Computed values

Task: estimate the r²SCAN+SOC result for Hf substituting for Zr in ZrV2Ga4 (I4/mmm) (1 in 4).
Answer: density of electronic states g(E) within roughly 0.4 eV on either side of the Fermi level 0.435 states/eV per atom

Q: What does r²SCAN give for the (010) surface of Ti6CoCu5 (Cmm2) (6.5 Å film)?
A: The work function φ is 4.3 eV.

Task: estimate the AM05 result for substitutional chlorine on the selenium site (Cl_{Se}) (site 2 of 4) in monoclinic KAsSe₂ (Cc) (1 of 16 replaced).
Answer: calculated largest gap near EF 0.594 eV and calculated E_gap (HOMO-LUMO) 0.259 eV

Q: What does LDA give for the (11-20) surface of Hg3S2Se (P3m1) (8.4 Å film) (remark: doubtful: it includes the strain energy of another functional's geometry)?
A: The surface energy σ is 0.3 J/m^2.